Formula, Symmetry, Functional, Result
Sr2PtCu, #38, DFT-r2SCAN, interband ε2 (3 eV) 7.1; interband ε2 (5 eV) 3.8
Ba6IrPd2Au, #146, DFT-r2SCAN, magnetic moment 0.04 μB per atom
Ba3Si2, P43212, DFT-HSE06, calculated least direct gap 0.77 eV; calculated band gap with spin-orbit coupling 0.72 eV
KSi2O3N, #182, DFT-r2SCAN, mean Bader basin volume (K) 19.0 Å³; mean Bader basin volume (Si) 2.8 Å³; mean Bader basin volume (O) 16.6 Å³; mean Bader basin volume (N) 20.4 Å³
La3PdO6, #148, r²SCAN shifted to the HSE06 gap, refractive index at long wavelengths 2.22; electronic permittivity 4.95; refractive index at 589 nm 2.33; birefringence at long wavelengths 0.145; birefringence at 589 nm 0.184; onset of direct absorption at 1 per μm 2.72 eV
YPd2Pt, P4/mmm, DFT-r2SCAN, calculated band gap with spin-orbit coupling 0.00 eV
Rb3CePu2O9, Cm, r²SCAN+U, formation energy -2.77 eV per atom
BaAu2InBi, #119, r²SCAN+rVV10, elastic constant (C11) 80.1 GPa; elastic constant (C12) 45.4 GPa; elastic constant (C13) 60.2 GPa; elastic constant (C33) 81.7 GPa; elastic constant (C44) 24.2 GPa; elastic constant (C66) 22.4 GPa
Ba6Zn7F26, C2/m, r²SCAN shifted to the HSE06 gap, refractive index at long wavelengths 1.53; electronic permittivity 2.35; refractive index at 589 nm 1.54; birefringence at long wavelengths 0.003; birefringence at 589 nm 0.003; Abbe number 93
ErPtSn, #189, DFT-r2SCAN, "electrons per atom (filled shells, Sn 5p) 2.9; band centre from the Fermi level (filled shells, Sn 5p) -3.36 eV"
Cs2Li2TiO4, #2, DFT-r2SCAN, electron mass (at 23° from [110]) 0.52 m_e; electron mass (at 16° from [1−1−1]) 0.76 m_e; electron mass (at 4° from [1−11]) 1.0 m_e
BaRhIn, #62, DFT-r2SCAN, permittivity at 633 nm (ε1) -4.4; permittivity at 633 nm (ε2) 21
LiThPt2Ga2, #164, DFT-r2SCAN, mean Bader charge (Li) 0.86 e; mean Bader charge (Th) 2.00 e; mean Bader charge (Pt) -1.72 e; mean Bader charge (Ga) 0.29 e
CrCo3As4, Pm, DFT-r2SCAN, elastic constant (C44) 52.1 GPa; elastic constant (C55) 103 GPa; elastic constant (C66) 103 GPa; elastic constant (C15) 2.8 GPa; elastic constant (C25) 2.3 GPa; elastic constant (C35) 2.6 GPa
Ta2Ni3S8, #55, DFT-r2SCAN, elastic constant (C44) 21.8 GPa; elastic constant (C55) 25.8 GPa; elastic constant (C66) 38.7 GPa
V12CuGe3, #47, DFT-r2SCAN, magnetic moment 0.00 μB per atom